Simulation summary

At the HISS level, As on Ga's site near the interface of pseudomorphic In0.5Ga0.5As on InP(001) (2.3 Å into the In0.5Ga0.5As from interface 1, at a site bonded to 4 As) (remark: one site in one model; shallow levels aren't counted) shows a lowest-energy charge state with the Fermi level at the In0.5Ga0.5As valence band edge of 2 e and a stable charge state for the Fermi level at the In0.5Ga0.5As conduction band minimum of 0.00 e.